Q: What does DFT (r2SCAN) give for orthorhombic RbNa2B6O10Cl (space group P2_12_12_1)?
A: The Cl 3p electron count per atom (filled states) is 5.8 and the occupied Cl 3p band center relative to the valence band maximum is -0.41 eV.

Q: What does hybrid DFT (HSE06) give for SrSn4Te5 (space group Immm)?
A: The calculated minimum direct band gap is 0.74 eV, the calculated E_gap with SO coupling is 0.49 eV and the calculated direct gap E_g,dir with spin-orbit coupling included is 0.49 eV.

Task: estimate the DFT (r2SCAN) result for triclinic potassium trifluorostannate(II) (space group P-1).
Answer: single-crystal elastic constant C11 53.6 GPa, single-crystal elastic constant C12 10.7 GPa, single-crystal elastic constant C13 10.4 GPa, single-crystal elastic constant C22 29.2 GPa, single-crystal elastic constant C23 12.2 GPa and single-crystal elastic constant C33 28.7 GPa

Task: estimate the DFT (r2SCAN) result for orthorhombic CaIrZn3 (space group Cmcm).
Answer: real relative permittivity (n² − k²) at 633 nm -4.9 and imaginary permittivity ε″ at 633 nm 13

Q: What does r²SCAN+U give for cubic Cs2KUCl6 (space group Fm-3m)?
A: The enthalpy of formation is -2.29 eV atom⁻¹.

Task: estimate the DFT (r2SCAN) result for CrCo2Os (space group Cmcm).
Answer: enthalpy of formation 0.11 eV atom⁻¹

Task: estimate the r²SCAN+rVV10 result for the 121Sb Mössbauer spectrum of monoclinic HgSb2Se4 (space group C2/m).
Answer: average isomer shift relative to InSb -6.52 mm/s

Q: What does DFT (r2SCAN) give for La3Pd2Pt2Ge4 (space group Immm)?
A: The interband contribution to ε_2 at 0.5 eV is 57, the interband contribution to ε_2 at 0.75 eV is 39, the interband contribution to ε_2 at 1 eV is 28, the interband contribution to ε_2 at 1.25 eV is 18, the interband contribution to ε_2 at 1.5 eV is 14 and the interband contribution to ε_2 at 2 eV is 9.5.

Task: estimate the DFT (r2SCAN) result for tetragonal CuGa3Cr8Se16 (space group P-4m2).
Answer: Cu 3d electron count per atom (filled states) 9.7, Cu 3d-band center vs. E_F (occupied states) -2.44 eV, Ga 4s electron count per atom (filled states) 1.1, Ga 4s-band center vs. E_F (occupied states) -8.16 eV, Ga 4p electron count per atom (filled states) 1.6 and Cr 3d electron count per atom (filled states) 4.7

Q: What does r²SCAN+rVV10 shifted to the HSE06 gap give for triclinic C11H11NO5Zn (space group P-1)?
A: The long-wavelength refractive index is 1.68, the ε_∞ is 2.83, the refractive index at a wavelength of 589 nm is 1.72, the long-wavelength Δn is 0.144, the birefringence (λ = 589 nm) is 0.152 and the Abbe number is 28.

Q: What does DFT (r2SCAN) give for tetragonal Ni6IrPt (space group P4/mmm)?
A: The enthalpy of formation is -0.03 eV atom⁻¹.

Task: estimate the r²SCAN shifted to the HSE06 gap result for orthorhombic Ba2AgO3 (space group Immm).
Answer: photon energy hν at the 10 per micron onset of direct absorption 1.31 eV

Task: estimate the DFT (r2SCAN) result for Ti6Bi2As (space group P-62m).
Answer: CIELAB lightness 75, CIELAB red-green coordinate a* 4, CIELAB yellow-blue coordinate b* 3 and chroma (C*_ab) 5

Q: What does r²SCAN+rVV10 give for Ba2SrGa2As4 (space group C2/m)?
A: The Pugh's ratio B/G is 1.81, the longitudinal sound velocity v_L is 3.76 km s⁻¹, the transverse sound velocity is 2.12 km s⁻¹, the average sound velocity is 2.36 km s⁻¹, the Debye temperature is 231 K and the lower limit of lattice thermal conductivity is 0.48 W/m·K.

Q: What does DFT (r2SCAN) give for tetragonal Y2MnCu3Ga4 (space group P-4m2)?
A: The Y 4d partial density of states at the Fermi level per eV per Y atom is 0.69, the Mn 3d partial density of states at the Fermi level per eV per Mn atom is 0.54, the Cu 3d partial density of states at the Fermi level per eV per Cu atom is 0.12, the Ga 4s partial density of states at the Fermi level per eV per Ga atom is 0.029 and the Ga 4p partial density of states at the Fermi level per eV per Ga atom is 0.41.

Task: estimate the r²SCAN+rVV10 result for orthorhombic CoTaTe5 (space group Cmcm).
Answer: reflectance trough wavelength 510 nm and reflectance R(λ_dip) 39 %